r²SCAN gives Mg$_{3}$Pt$_{2}$Ag (Cmmm, orthorhombic) a density of states at the Fermi energy of 0.27 per eV per atom.